* rhombohedral CuCNSe [#160]: r2SCAN average electron effective mass 0.55 m0
* orthorhombic HfSeH2 [#31], under uniaxial strain of +2% in the [100] direction: r2SCAN lattice constant a 3.555 angstrom, unit cell dimension b 4.996 angstrom, length of lattice vector c 5.463 angstrom, density 8.879 g cm⁻³, average distance from each atom to its closest neighbor 2.137 angstrom, shortest H–neighbor distance in the first coordination shell 1.994 angstrom